DFT results

Cu2ScAlO4 [P-3m1] | DFT (PBEsol) | shear modulus (Hill average): 56.46 GPa | Young's modulus (Hill average): 151.5 GPa | elastic constant C11: 230.8 GPa | elastic constant C12: 79.25 GPa | elastic constant C13: 108.0 GPa
ZrSiO [P4/nmm, tetragonal] | PET-MAD-S 1.6 (machine-learned potential) | shear modulus (Hill average): 116.5 GPa | Young's modulus (Hill average): 283.4 GPa | elastic constant C11: 294.8 GPa | elastic constant C12: 112.3 GPa | elastic constant C13: 66.42 GPa | elastic constant C33: 423.3 GPa
Nb-Co-Ni compound NbCo$_2$Ni [Pmm2, orthorhombic] | PET-OMat-S (machine-learned potential) | shear modulus (Hill average): 83.47 GPa | Young's modulus (Hill average): 216.7 GPa | Poisson's ratio (Hill average): 0.298 | longitudinal speed of sound in a polycrystal: 5.703 km/s | transverse speed of sound in a polycrystal: 3.060 km/s | elastic Debye temperature: 437.8 K
Zr2SiC3 [Cm] | PET-OMat-S (machine-learned potential) | shear modulus (Hill average): 92.41 GPa | Young's modulus (Hill average): 234.8 GPa | Poisson's ratio (Hill average): 0.270 | longitudinal speed of sound in a polycrystal: 7.299 km/s | transverse speed of sound in a polycrystal: 4.095 km/s | elastic Debye temperature: 586.4 K